Simulation summary

SOGGA11 predicts that Ca₄NAsTe (Cmcm) (remark: doubtful: it includes the strain energy of another functional's geometry) has an energy of formation of -1.23 eV per atom.
PBEsol predicts that V2CuGa (P4/mmm) has a bulk modulus of 180 GPa.
TM predicts that NaHSe (I4mm) has a calculated smallest direct gap of 2.232 eV.
PBEsol gives Cd₅ZnS₄Se₂ (P3m1) an elastic Debye temperature of 211.7 K.
HSE06 gives YPt₂NiB (P4/mmm) (remark: without LO-TO splitting) a top optical phonon of 470 cm⁻¹.
rVV10 gives MoGeO2 (C2/m) a calculated band gap of 0.00 eV.
r2SCAN+SOC predicts that Hf2ZrCuN (P4/mmm) has a density of states within about 0.2 eV of the Fermi level of 0.423 states/eV per atom.
vdW-DF2 predicts that Ta₄Pd₃Pt₃ (Cmmm) has a density of states within about 0.4 eV of the Fermi level of 0.786 states/eV per atom and an energy of mixing from Ta2Pd3 and Ta2Pt3 in the I4/mmm structure of -13.54 meV/atom.
PET-OMat-S+D3(BJ) (machine-learned potential) predicts that Ca₆SSe₅ (C2/m) has a volume of 24.9 Å³ per atom.
EAM (force field) gives Mg₃Pd₆Ag₂Au (C2/m) (remark: doubtful: it relaxed to a cell whose proportions differ from the given one's by over 8%) a volume of 16.6 Å³ per atom.
PBEsol predicts that Na₂PbHgCl₆ (R3) (+1.5% uniaxial strain along [1-100]) has a lowest optical phonon at the zone centre (negative if imaginary) of 50.46 cm⁻¹, a mean electronic relative permittivity of 3.883 and a long-wavelength refractive index (mean over directions) of 1.970.
r²SCAN predicts that Ga₂NP (P3m1) (remark: without LO-TO splitting) has a top optical phonon of 644 cm⁻¹.
PBE0+SOC predicts that Zn₂TiPbO₆ (R3) (remark: without LO-TO splitting) has a top optical phonon of 711 cm⁻¹.
GFN1-xTB (tight binding) gives Ga₂AlP₂As (I4̄m2) a lowest optical phonon at the zone centre (negative if imaginary) of 72.06 cm⁻¹.
HSE12s predicts that Ti2Pd2GeSi (R3m) has a calculated band gap of 0.83 eV.
r²SCAN gives ZnIn₂SiO₆ (R3) (remark: without LO-TO splitting) a top optical phonon of 712 cm⁻¹.